{"formula": "unpassivated Si(111)-2×2 surface with silicon adatoms", "case": "reaction Si2Cl6(g) → Si2Cl5* + Cl* (dissociative adsorption; Si2Cl5 goes to the Si rest atom and Cl to the Si adatom) at an adatom and the nearest rest atom (bare Si and bare Si), 1.54 nm² simulation cell", "xc": "r2SCAN+rVV10", "length of the new Si-Si bond in the product [Å]": 2.36, "length of the new Cl-Si bond in the product [Å]": 2.07}